Formula; Space group; System; Method; Remark; Substitutional energy [eV]
Al6C3N2; R-3m; In substituting for Al (next to 1 C and 3 N), 1 in 18; AM05; doubtful: it includes the strain energy of another functional's geometry; 2.2
PdCuGaO4; Imma; Co substituting for Pd, 1 in 4; r2SCAN+rVV10; -; -2.0
L10 CoPt; P4/mmm; Sc substituting for Co, 1 in 16; MS-B86bl; doubtful: it includes the strain energy of another functional's geometry; -2.4
tetragonal Ba2CuZnO4; P4/mmm, #123; aluminum on the copper site (Al_Cu), substituted fraction x = 1/4; GGA-PBEsol; -; -4.3
cubic HfZrV4; F-43m, #216; titanium on the hafnium site (Ti_Hf), substituted fraction x = 1/4; PET-OMAD-S (machine-learned potential); -; 0.1
rhombohedral Mg2ZnWO6; R3, #146; gold on the magnesium site (Au_Mg) (site 2 of 2), substituted fraction x = 1/8; r2SCAN+rVV10; -; 8.1
Sr-hardystonite (Sr2ZnSi2O7); -; indium on the zinc site (In_Zn), substituted fraction x = 1/4; HSE; -; 2.6
Sb2AsS2; C2/m; Ga substituting for Sb (3-fold site), 1 in 12; r2SCAN+D3(BJ)-ATM+SOC; doubtful: it includes the strain energy of another functional's geometry; 0.1